Simulation summary

DFT-r2SCAN gives RbHf2(PO4)3 (space group R-3c) a phonon cutoff frequency of 1229 cm⁻¹, a first moment of the normalized phonon density of states of 469 cm⁻¹, a first-moment Debye temperature of 900 K, a widest phononic band gap of 364 cm⁻¹, a zero-point energy correction of 87.3 meV/atom and a specific heat capacity at constant volume cV (T = 298 K) of 0.413 J/g·K.

r2SCAN+rVV10 gives orthorhombic TiBa2SeS3 (space group Immm) (remark: has imaginary modes; may be too low, without LO-TO splitting) a phonon cutoff frequency of 406 cm⁻¹.